Crystal, System, Method, Remark, Result
low-density amorphous InGaZnO4 (4.75 g/cm³), "Zn atom (neighbours O at 1.86, 1.95, 2.00 and 2.18 Å; nearest metal Ga at 2.86 Å; 4.53 Å from the defect) at interstitial H (charge 0; as H on metal; nearest metals Zn at 1.6 Å, In at 2.1 Å, Zn at 3.2 Å, In at 3.5 Å and Ga at 3.6 Å)", r2SCAN, a learned potential made the glass; the structure isn't a minimum in HSE06; this form is never the stable one in HSE06, s contribution to the local spin moment in the PAW sphere -0.001 electrons; p-electron spin moment of the atom within its PAW sphere 0.001 electrons; atomic d spin population ρd within the PAW radius 0.011 electrons
amorphous In-Ga-Zn oxide (In:Ga:Zn = 4:1:1), "In atom (neighbours O at 2.15, 2.16, 2.18, 2.26, 2.28 and 2.31 Å; nearest metal In at 3.14 Å; 2.4 Å from the defect) at an O vacancy holding one H (charge 0; as H on metal; the missing O was bonded to 1 In and 2 Ga; nearest metals In at 1.9 Å, Zn at 2.0 Å, In at 2.4 Å, In at 2.5 Å and Ga at 3.4 Å)", HSE06 on r2SCAN geometries, a learned potential made the glass; the structure isn't a minimum in HSE06; this form is never the stable one in HSE06, s contribution to the local spin moment in the PAW sphere -0.001 electrons; p-electron spin moment of the atom within its PAW sphere -0.001 electrons; atomic d spin population ρd within the PAW radius 0.001 electrons
amorphous Ga-Zn mixed oxide with a molar Ga-to-Zn ratio of 1:1, "H atom (neighbours Zn at 1.63 Å (which has 2 O), Zn at 1.64 Å (3 O); nearest O at 2.76 and 2.82 Å) at an O vacancy holding one H (charge 0; as H on metal; the missing O was bonded to 1 Ga and 3 Zn; nearest metals Zn at 1.7 Å, Zn at 2.0 Å, Ga at 2.2 Å, Zn at 2.7 Å and Ga at 3.3 Å)", LAK on r2SCAN geometries, a learned potential made the glass; this form is never the stable one in HSE06, s contribution to the local spin moment in the PAW sphere 0.028 electrons
amorphous Ga2O3, "O atom (neighbours Ga at 1.84 Å (which has 4 O), Ga at 1.91 Å (5 O), Ga at 1.96 Å (3 O); 3.28 Å from the defect) at an O vacancy (charge +1; the missing O was bonded to 3 Ga; nearest metals Ga at 1.7 Å, Ga at 2.5 Å, Ga at 2.6 Å, Ga at 3.6 Å and Ga at 3.6 Å)", r2SCAN, a learned potential made the glass; this form is never the stable one in HSE06, s contribution to the local spin moment in the PAW sphere 0.009 electrons; p-electron spin moment of the atom within its PAW sphere 0.046 electrons
a-InGaZnO (In:Ga:Zn = 2:3:1), "Ga atom (neighbours O at 1.84, 1.84 and 1.94 Å; nearest metal Ga at 3.14 Å; 1.8 Å from the defect) with the most spin in its sphere at an O vacancy (charge +1; the missing O was bonded to 2 In and 1 Ga; nearest metals Ga at 1.8 Å, In at 2.5 Å, In at 2.5 Å, Zn at 2.9 Å and Ga at 3.0 Å)", r2SCAN, a learned potential made the glass; it may ionize in a larger cell; this form is never the stable one in HSE06, s contribution to the local spin moment in the PAW sphere 0.131 electrons; p-electron spin moment of the atom within its PAW sphere 0.098 electrons; atomic d spin population ρd within the PAW radius 0.004 electrons
a-InGaZnO (In:Ga:Zn = 2:1:1), "O atom (neighbours In at 2.17 Å (which has 5 O), In at 2.22 Å (6 O), In at 2.27 Å (6 O), In at 2.28 Å (6 O); 4.55 Å from the defect) at an O vacancy holding one H (charge 0; as H on metal; the missing O was bonded to 1 In, 1 Ga and 1 Zn; nearest metals Zn at 2.0 Å, Ga at 2.2 Å, In at 2.2 Å, Ga at 3.0 Å and Zn at 3.5 Å)", r2SCAN, a learned potential made the glass; the structure isn't a minimum in HSE06; it may ionize in a larger cell; this form is never the stable one in HSE06, s contribution to the local spin moment in the PAW sphere 0.003 electrons; p-electron spin moment of the atom within its PAW sphere 0.031 electrons
a-InGaZnO (In:Ga:Zn = 1:2:1), "Ga atom (neighbours O at 1.82, 1.84, 1.86 and 1.89 Å; nearest metal Ga at 3.07 Å; 4.44 Å from the defect) at an O vacancy (charge +1; the missing O was bonded to 1 In and 2 Ga; nearest metals Ga at 1.7 Å, In at 1.8 Å, Ga at 2.8 Å, Zn at 3.3 Å and Ga at 3.4 Å)", r2SCAN, a learned potential made the glass; this form is never the stable one in HSE06, s contribution to the local spin moment in the PAW sphere 0.002 electrons; p-electron spin moment of the atom within its PAW sphere 0.002 electrons; atomic d spin population ρd within the PAW radius 0.001 electrons
amorphous Ga-Zn mixed oxide with a molar Ga-to-Zn ratio of 2:1, "Ga atom (neighbours O at 1.81, 1.87 and 1.93 Å; nearest metal Zn at 3.01 Å; 1.92 Å from the defect) with the most spin in its sphere at an O vacancy (charge +1; the missing O was bonded to 2 Ga and 1 Zn; nearest metals Zn at 1.9 Å, Ga at 1.9 Å, Ga at 2.5 Å, Ga at 3.1 Å and Ga at 3.2 Å)", HSE06 on r2SCAN geometries, a learned potential made the glass; this form is never the stable one in HSE06, s contribution to the local spin moment in the PAW sphere 0.095 electrons; p-electron spin moment of the atom within its PAW sphere 0.096 electrons; atomic d spin population ρd within the PAW radius 0.010 electrons
amorphous In-Zn mixed oxide with a molar In-to-Zn ratio of 1:3, "O atom (neighbours In at 2.11 Å (which has 5 O), Zn at 2.12 Å (4 O), In at 2.17 Å (5 O), In at 2.20 Å (6 O); 2.89 Å from the defect) at an O vacancy (charge +1; the missing O was bonded to 2 In and 2 Zn; nearest metals In at 2.0 Å, Zn at 2.4 Å, In at 2.5 Å, Zn at 2.7 Å and Zn at 2.8 Å)", HSE06 on r2SCAN geometries, a learned potential made the glass; it may ionize in a larger cell; this form is never the stable one in HSE06, s contribution to the local spin moment in the PAW sphere 0.008 electrons; p-electron spin moment of the atom within its PAW sphere 0.052 electrons
amorphous Ga-Zn mixed oxide with a molar Ga-to-Zn ratio of 1:2, "Ga atom (neighbours O at 1.81, 1.83, 1.86 and 1.87 Å; nearest metal Zn at 2.82 Å; 4.49 Å from the defect) at an O vacancy (charge +1; the missing O was bonded to 4 Zn; nearest metals Zn at 1.8 Å, Zn at 2.2 Å, Zn at 2.2 Å, Zn at 2.5 Å and Zn at 3.3 Å)", HSE06 on r2SCAN geometries, a learned potential made the glass; it may ionize in a larger cell; this form is never the stable one in HSE06, s contribution to the local spin moment in the PAW sphere 0.005 electrons; p-electron spin moment of the atom within its PAW sphere 0.003 electrons; atomic d spin population ρd within the PAW radius 0.000 electrons
a-InGaZnO (In:Ga:Zn = 1:3:2), "In atom (neighbours O at 2.08, 2.17, 2.21, 2.23, 2.28 and 2.37 Å; nearest metal Zn at 3.11 Å; 6.29 Å from the defect) at an O vacancy holding one H (charge 0; as H on metal; the missing O was bonded to 3 Ga; nearest metals Ga at 1.9 Å, Ga at 1.9 Å, Ga at 2.5 Å, Ga at 3.3 Å and Ga at 3.3 Å)", r2SCAN, a learned potential made the glass; this form is never the stable one in HSE06, s contribution to the local spin moment in the PAW sphere 0.002 electrons; p-electron spin moment of the atom within its PAW sphere 0.000 electrons; atomic d spin population ρd within the PAW radius 0.000 electrons
amorphous In-Ga oxide (In:Ga = 3:1), "Ga atom (neighbours O at 1.85, 1.86 and 1.92 Å; nearest metal In at 3.16 Å; 1.8 Å from the defect) with the most spin in its sphere at an O vacancy (charge +1; the missing O was bonded to 2 In and 1 Ga; nearest metals Ga at 1.8 Å, In at 2.5 Å, In at 2.6 Å, Ga at 2.9 Å and In at 3.6 Å)", HSE06 on r2SCAN geometries, a learned potential made the glass; it may ionize in a larger cell; this form is never the stable one in HSE06, s contribution to the local spin moment in the PAW sphere 0.119 electrons; p-electron spin moment of the atom within its PAW sphere 0.111 electrons; atomic d spin population ρd within the PAW radius 0.004 electrons